| compound | space group | method | formation energy [eV/atom] |
|---|---|---|---|
| Nb2 O9 Ti2 | Cmcm, no. 63 | r²SCAN | -3.1 |